Q: What does PBEsol ΔSCF on r2SCAN geometries give for the phosphorus-phosphorus pair (P(In)–P(In)) in zincblende indium monophosphide in F-43m (charge 0, atom: P with 4 P at 2.25 to 2.82 Å, part of the defect) (remark: such values missed their lab check, which had only other elements; one k-point can split like atoms by about 0.3 eV)?
A: The core-level P 2p binding-energy shift (relative to the perfect crystal) is 1.63 eV.

Q: What does RPBE//r2SCAN+rVV10 give for the ligand transfer F* + HCOOH → HCOO* + HF, which hands HCOO to a top Zr atom (originally bonded to 5 F and 3 O) on fluorinated (-111)-oriented slab of monoclinic ZrO2 with 18.0 × 10¹⁴ fluorine atoms per cm² (cell area 1.33 nm²) (remark: r2SCAN+rVV10 missed its lab check on barriers; the starting site has a lower form; the surface is metastable, as it has a lower form)?
A: The activation barrier (from the adsorbed state) is 1.06 eV, the transition-state energy (relative to the separated reactants) is 0.85 eV and the reverse barrier (from the adsorbed products) is -0.01 eV.

Q: What does PBEsol on HSE06 geometries give for the boron-sodium pair (B(Si)–Na(i)) in alpha-quartz silicon(IV) oxide (charge +1, spin 1/2, about C1 symmetry, nucleus: Si with 4 O at 1.59 to 1.67 Å, 1.67 Å from the atom with the most spin) (remark: not fully relaxed)?
A: The net spin on the atom (in its Voronoi cell) is -0.009 electrons.

Task: estimate the LC-ωPBE-D3(BJ)/SMD//B3LYP-D4 result for the aqueous cleavage of the Si-N bond of Si(NHSiH3)2F-NHSiH3 (a cluster model of silicon nitride) by H3PO4 with H3O⁺ (3 further explicit waters, etchant at 1 mol/L, its parts already together, an alternative to the lowest path found, associative path) (remark: this method missed its lab check; ωB97M-V's Si-N barriers are far below those from measured etch rates).
Answer: Gibbs energy barrier at 25 °C (largest rise from the reactants or any minimum reached first) 46.2 kJ/mol

Q: What does RPBE//r2SCAN+rVV10 give for the reaction MgCl2* → Mg vacancy + MgCl2(g) at a top Mg atom (originally bonded to 3 O and 3 F) on fluorinated MgO(111), with 13.1 F per nm² (1.22 nm² cell) (remark: not checked against measurements; a state may be metastable)?
A: The desorption energy of the etch product is 2.77 eV.

Q: What does ωB97M-V/C-PCM//B3LYP-D4 give for the aqueous cleavage of the Si-O bond of Si-OH at a corner of the cube Si8O12, whose other corners bear H (a cluster model of SiO2) by OH⁻ (with 3 extra explicit water molecules and 1 M etchant, via an associative route) (remark: this method missed its lab check; the change with temperature is unreliable)?
A: The log10 of the Eyring rate per bond in s⁻¹ (80 °C, 1 mol/L of etchant) is 3.2.

Q: What does ωB97M-V//ωB97X-D3(BJ) give for gaseous LaCl2(OtBu) (name: (tert-butoxo)dichlorolanthanum)?
A: The La 6s share of the extra electron's orbital in the relaxed anion is 46 %, the La 5d share of the extra electron's orbital in the relaxed anion is 34 %, the share of the extra electron's orbital in the relaxed anion that lies outside the free atoms' occupied shells is 19 % and the root-mean-square radius of the extra electron's orbital in the relaxed anion is 2.6 Å.

Task: estimate the rev-vdW-DF2 result for CH2C(O)O* + O* → CHC(O)O* + OH* on Pt(111).
Answer: C-H distance in the transition state (breaking bond) 1.34 Å, H-O distance in the transition state (forming bond) 1.25 Å, magnitude of the transition state's imaginary frequency (rigid slab) 1292 cm-1, net Bader charge on the adsorbate in the transition state -0.95 e and zero-point correction to the forward barrier -0.16 eV

Q: What does harmonic transition-state theory on rev-vdW-DF2 give for the formation of HCO* and OH* from HCOOH* on ruthenium (0001) precovered with CH2CHCH2 at an areal density of 2.9 × 10¹⁴ cm⁻² (A = 1.02 nm²) (remark: this method missed its lab check on clean surfaces' barriers)?
A: The log10 of the forward rate constant in s⁻¹ (200 °C) is 10.5, the log10 of the forward rate constant in s⁻¹ (300 °C) is 10.8 and the log10 of the forward rate constant in s⁻¹ (400 °C) is 11.0.

Q: What does rev-vdW-DF2 give for the dissociation of adsorbed SiCl2CH2CHCH2 into adsorbed SiClCH2CHCH2 and Cl on the Co/Si-terminated CoSi2(110) surface (remark: this method missed its lab check)?
A: The activation barrier from the adsorbed reactant is 0.14 eV.

Q: What does r2SCAN ΔSCF on r2SCAN+rVV10 geometries give for a Co atom (bonded to 3 C and Co, and to Rh of the surface) of intact adsorbed dicobalt hexacarbonyl tert-butylacetylene on clean Rh(111) surface (coverage 1.01 × 10¹⁴ cm⁻²) (remark: not checked against measurements; partly dissociated, with a bond stretched by over 18%; at best metastable, as a reacted form is lower; less sure for a transition metal in a compound)?
A: The core-level Co 2p3/2 binding-energy shift (relative to Co bonded to 5 C and Co in gaseous CCTBA, after adding the adsorbate-free surface's work function) is -3.03 eV, the initial-state part of the Co 2p3/2 shift (relative to Co bonded to 5 C and Co in gaseous CCTBA, after adding the adsorbate-free surface's work function) is -0.79 eV and the final-state (screening) part of the Co 2p3/2 shift (relative to Co bonded to 5 C and Co in gaseous CCTBA, after adding the adsorbate-free surface's work function) is -2.24 eV.

Task: estimate the B3LYP-D4/C-PCM result for the second transition state in the aqueous cleavage of the Si-O bond of Si(C(CH3)3)(CH3)2-OSiH3 (a cluster model of a silylated oxide or low-k film) by F⁻ (3 further explicit waters, etchant at 1 mol/L, associative path; at this point: Si-O breaks).
Answer: Si-O distance (bond to the leaving group) 2.273 Å and magnitude of the imaginary frequency 99 cm-1

Q: What does HSE06 ΔSCF on r2SCAN geometries give for an In atom (neighbours O at 2.14, 2.20, 2.20, 2.34 and 2.41 Å; H at 1.79 Å; nearest metal In at 3.18 Å; 1.79 Å from the defect) at an O vacancy holding two H (charge 0; as two H on metals; the missing O was bonded to 3 In; nearest metals In at 2.2 Å, In at 2.3 Å, In at 2.4 Å, In at 3.2 Å and In at 3.2 Å) in amorphous In2O3 (remark: not checked against measurements; a learned potential made the glass)?
A: The core-level In 3d binding-energy shift (relative to its element's mean in the defect-free film) is 0.05 eV.

Task: estimate the r2SCAN on r2SCAN+rVV10 geometries result for one HF molecule in OSG network (SiCOH) of composition Si32C16O48H32 whose bridging units are 25% CH2 (at one cell's bottleneck, in a ring of 8 Si, 2 C and 6 O atoms, centred 2.17 Å from the nearest atom of the undisturbed glass, closest contact H to O 1.57 Å) (remark: not checked against measurements; the glass is a bond-switching model).
Answer: barrier to permeation (highest point of the easiest path through the glass, relative to the free gas) 0.11 eV and barrier to diffusion (highest point of the easiest path through the glass, relative to the lowest site) 0.55 eV

Q: What does r2SCAN on rescaled PBEsol geometries give for a free-standing 0.52 nm thick (100) film of Ni in Fm-3m (3 atomic layers)?
A: The largest atomic magnetic moment is 0.80 μB, the lowest atomic magnetic moment (negative if opposed to the largest) is 0.73 μB and the net sum of the atomic magnetic moments (per 3-atom cell) is 2.33 μB.

Q: What does r2SCAN+rVV10 give for Nb 3-atom cluster supported on TiN(111) with a complete F layer occupying the next layer of N sites (lowest-energy motif found, surface reactions not excluded) (remark: it reacts with the surface, and a lower structure may well be missing; an idealized termination)?
A: The shortest Nb-Nb distance within the cluster is 2.52 Å, the shortest distance to a surface F atom is 1.89 Å, the net Bader charge on the cluster is 1.54 e, the net Hirshfeld spin moment on the cluster is 0.0 μB and the adhesion energy against the free cluster frozen in this shape (positive if bound) is 7.44 eV.

Task: estimate the r²SCAN result for a Zn atom (bonded to 4 O; 3.76 Å from the defect) at an O vacancy holding two H (charge 0; as two H on metals; the missing O was bonded to 1 Ga and 3 Zn; nearest metals Ga at 1.6 Å, Zn at 2.1 Å, Zn at 2.2 Å, Zn at 2.7 Å and Zn at 3.4 Å) in a-InGaZnO (In:Ga:Zn = 1:3:6) (remark: such values missed their lab check; a learned potential made the glass).
Answer: quadrupole coupling C_Q of ⁶⁷Zn 14.5 MHz and field-gradient asymmetry η 0.29

Q: What does r2SCAN+rVV10 give for a shorted capacitor of tetragonal (P4mm) PbZr0.5Ti0.5O3 (001) between Ir-ended IrAl(001) electrodes (17 cation planes thick, ending in PbO, ordered alloy, CsCl-type IrAl strained to fit the film, abrupt single-domain model, planes counted from the interface that the polarization points away from) (remark: not checked against measurements; the electrode is strained by up to 5.7%)?
A: The out-of-plane polar cation-anion offset in cation plane 1 is 0.55 Å, the out-of-plane polar cation-anion offset in cation plane 2 is 0.33 Å, the out-of-plane polar cation-anion offset in cation plane 3 is 0.49 Å, the out-of-plane polar cation-anion offset in cation plane 4 is 0.36 Å, the out-of-plane polar cation-anion offset in cation plane 5 is 0.49 Å and the out-of-plane polar cation-anion offset in cation plane 6 is 0.36 Å.

Q: What does r2SCAN+rVV10//rev-vdW-DF2 give for the reaction acac* → CH3C(CH)O* + CH3CO* on Al-terminated NiAl(100) (acac: acetylacetonate) (remark: the same calculation in rev-vdW-DF2 missed its lab check; the barrier may be too low, as DFT didn't follow the whole path)?
A: The activation barrier from the adsorbed reactant is 0.32 eV.

Q: What does HISS give for a V_O–2H complex near the o-Hf0.5Zr0.5O2(100)/a-Al2O3 interface (distance from interface 1 into the amorphous Al2O3: 0.0 Å) (remark: one site in one model; a metastable level in HSE06; the passivant doesn't stay bonded at the defect; a nearby site is lower; a lower state of another sort isn't counted; its depth differs with its charge; the same calculation in HSE06 missed its lab check)?
A: The transition level above valence band of orthorhombic Hf0.5Zr0.5O2 (+4/+3) is 4.83 eV.

Task: estimate the r²SCAN result for the fluorine-vacancy pair (F(O)–V(Al)) in rhombohedral perovskite lanthanum aluminium oxide (charge state -2).
Answer: Bader charge of O (mean over 2 atoms 3.3 Å from the defect's centre) -1.56 e, Bader charge of O (mean over 2 atoms 3.4 Å from the defect's centre) -1.56 e, Bader charge of La (one atom 3.7 Å from the defect's centre) 2.14 e, Bader charge of Al (one atom 3.9 Å from the defect's centre) 2.51 e, Bader charge of Al (one atom 4.0 Å from the defect's centre) 2.51 e and Bader charge of Al (one atom 4.8 Å from the defect's centre) 2.51 e

Q: What does TASK give for a regular Al atom (as a self-trapping site) near the interface of amorphous Al2O3 on amorphous InGa3Zn2O8 (within a-Al2O3, 1.8 Å beyond interface 1, first shell of 4 O) (remark: one site in one model; shallow levels aren't counted)?
A: The stable charge across the gap of amorphous InGa3Zn2O8 is 0.00 e.

Task: estimate the RPBE on r2SCAN geometries result for an Pd atom dissolved interstitially in amorphous Ta40W35Si25 (starting positions at the largest voids, after relaxation, mean over sites) (remark: the same calculation in r2SCAN missed its lab check; a learned potential made the glass; other atoms move most in some hops; the glass settled further at some sites; single hops understate the barrier to diffusion).
Answer: barrier of the easiest single hop 1.26 eV and solution energy at the easiest hop's saddle (against bulk Pd) 1.44 eV

Q: What does r²SCAN give for ruthenium replacing cadmium (Ru(Cd)) in zincblende cadmium(II) telluride in F-43m (charge state +2) (remark: such values missed their lab check, which had only other elements)?
A: The initial-state Te 3d binding-energy shift from the perfect crystal (one atom 2.5 Å from the defect's centre) is 1.15 eV, the initial-state Te 3d binding-energy shift from the perfect crystal (mean over 3 atoms 2.6 Å from the defect's centre) is 1.14 eV and the initial-state Cd 3d binding-energy shift from the perfect crystal (mean over 12 atoms 4.6 Å from the defect's centre) is 0.54 eV.